| compound | space group | case | functional | distance from the P atom to its nearest neighbour, Ga (charge +1) [Å] | distance from the P atom to its nearest neighbour, Ga (charge -1) [Å] |
|---|---|---|---|---|---|
| ordered Ga₀.₅Al₀.₅Sb | P4̄m2 | phosphorus interstitial, ordered phase of the alloy | HSE06 hybrid DFT | 2.28 | 2.31 |